LiAgTe (P4/nmm) by r²SCAN+rVV10, quasi-harmonic to first order -> mean linear thermal expansion at 300 K by r2SCAN 34.8 10⁻⁶/K, mean Grüneisen parameter at 300 K by r2SCAN with dispersion forces 2.09, thermal pressure coefficient at 300 K by r2SCAN 3.81 MPa/K
perovskite MgKF3 (#221) by r²SCAN, quasi-harmonic to first order -> mean linear thermal expansion at 300 K by r2SCAN 18.2 10⁻⁶/K, mean Grüneisen parameter at 300 K by r2SCAN 1.45, thermal pressure coefficient at 300 K by r2SCAN 4.06 MPa/K; vs measured: Grüneisen parameter = 1.6
Ir9Tm2B6 (#191) by r²SCAN, quasi-harmonic to first order -> mean linear thermal expansion at 300 K by r2SCAN 6.3 10⁻⁶/K, mean linear thermal expansion from 300 to 1000 K by r2SCAN 7.2 10⁻⁶/K, mean Grüneisen parameter at 300 K by r2SCAN 1.93, thermal pressure coefficient at 300 K by r2SCAN 4.84 MPa/K
TaAlO4 (#12) by r²SCAN, quasi-harmonic to first order -> mean linear thermal expansion at 300 K by r2SCAN 3.4 10⁻⁶/K, mean linear thermal expansion from 300 to 1000 K by r2SCAN 4.8 10⁻⁶/K, mean Grüneisen parameter at 300 K by r2SCAN 0.81